DFT results

Compound & Space group & System & Method & Remark & Theoretical energy gap [eV] & experiment \\
\hline
SrGeN$_{2}$O$_{8}$ & #12 & - & r²SCAN+D3(BJ)-ATM & - & 3.45 & - \\
PbNa$_{2}$GeCl$_{6}$ & #146 & - & r2SCAN & - & 3.87 & - \\
Ta4W3 & I4/mmm & - & HSE06 & - & 0.00 & - \\
NbTiCN & #11 & - & HSE06 & - & 0.00 & - \\
NbYO$_{4}$ & #141 & +1.5% shear strain between [100] and [001] & PBEsol & - & 4.09 & unstrained NbYO4 (C2/c): optical gap 4.4 eV (luminescence excitation spectrum) \\
CdAuCs$_{2}$I & #129 & - & HSE06 & - & 0.00 & - \\
GeZr2S3Se3 & P3m1 & -1.5% biaxial strain in the (10-10) plane & HISS & - & 0.77 & - \\
Ca$_{2}$SrSb$_{2}$ & #164 & on the lattice of SrCa2As2 & HSE06 & - & 1.66 & - \\
HgCd$_{2}$SeTe$_{2}$ & #8 & - & LDA & - & 0.00 & - \\
SnCdPb$_{2}$Te$_{4}$ & #166 & - & PBEsol & doubtful: the gap is so narrow that the bands may be crossed or inverted & 0.09 & - \\
AlNbO4 & Cmmm & -3% uniaxial strain along [100] & r2SCAN & - & 1.97 & - \\
ordered Hg$_{0.8}$Zn$_{0.2}$Se$_{0.4}$Te$_{0.6}$ & #160 & - & LC-ωPBE+SOC & - & 3.75 & - \\